{"compound": "RhAl", "space_group": "Pm-3m", "system": "Nb on Rh's site at the antiphase boundary on (110), with a shift of 1/2[1-11], after sliding sideways from the ideal structure", "method": "r²SCAN", "μ(Nb) at the nearest site to the fault plane [μB]": 0.34, "magnetic moment of Nb far from the fault [μB]": 1.31}